We ran HISS on a neutral Mg-on-Sr antisite in BaSrMgTaO6 in F-43m (40-atom cell) and found that its average DOS within approximately ±0.4 eV of the Fermi level is 0.476 states/eV per atom.

We ran GAM on the (0001) surface of Sr₃CoC₃N₃ in P6₃/m (10.7 Å thick) (remark: doubtful: it includes the strain energy of another functional's geometry) and found that its surface formation energy is 0.58 J m-2.

When an Oᵢ (q = 0) center in Zn₆S₃Se₂Te in P3m1 (36-atom host supercell) is calculated with B1WC, the calculated largest energy gap near the Fermi level is 1.488 eV and the calculated energy gap between occupied and unoccupied states is 1.488 eV.

When the (100) surface of In2Ga3PAs4 in Imm2 (8.2 Å film) is calculated with HSEsol, the E_vac − E_CBM is 3.82 eV.

When the (110) surface of Zr₂PdAl in P4/mmm (8.5 Å thick) is calculated with HSE06 hybrid DFT (remark: doubtful: it includes the strain energy of another functional's geometry), the surface formation energy is 1.65 J m-2.

We ran DFT-LDA on RuPN in Pmn21 (remark: doubtful: the gap is so narrow that the bands may be crossed or inverted) and found that its calculated energy band gap is 0.07 eV.

When a V_Rh (q = 0) center in YRhPt in Imma (36-atom host supercell) is calculated with r2SCAN meta-GGA, the average DOS within approximately ±0.4 eV of the Fermi level is 0.700 states/eV per atom.

When a Mn_Sb center in LaYSbTe in R3m (on 1 of 7 sublattice sites) is calculated with HSE06 hybrid DFT (remark: doubtful: it includes the strain energy of another functional's geometry), the substitution energy is 6.55 eV.